{"compound": "diffusion of the interstitial Cu along the (0001) twin boundary in WC-type TaN", "method": "RPBE", "remark": "not checked against measurements", "segregation energy from the same defect in bulk TaN (negative if bound) [eV]": -0.05}